First-principles data

Q: What does DFT (r2SCAN) give for LaAgH3 (Pm-3m)?
A: The energy of formation is -0.21 eV/atom.

Q: What does DFT (r2SCAN) give for Zn4TiSnO8 (Pmc21)?
A: The energy of formation is -2.02 eV/atom.

Task: estimate the r2SCAN+rVV10 result for Mg3SnI6Cl2 (P-3m1).
Answer: volume 33.5 Å³/atom

Task: estimate the phonons alone in r2SCAN, at 300 K result for SrMg4Ge (Cmcm).
Answer: mean free path of electrons at 300 K in r2SCAN 14.3 nm

Q: What does r2SCAN+rVV10 give for 6H-PbI2 (P3m1)?
A: The net moment is 0.00 μB/atom.

Task: estimate the Boltzmann equation in PET-MAD (on a structure that the potential relaxed and DFT didn't) result for ScAlF6 (P312) (temperature: 300).
Answer: free path beyond which half of the heat is carried at 300 K by the Boltzmann equation in a learned potential 33.6 nm

Task: estimate the DFT (r2SCAN) result for BaAu2O4 (Cmmm).
Answer: net moment 0.00 μB/atom

Q: What does vdW-DF-cx give for beta-ZrNCl?
A: The energy of formation is -2.02 eV/atom.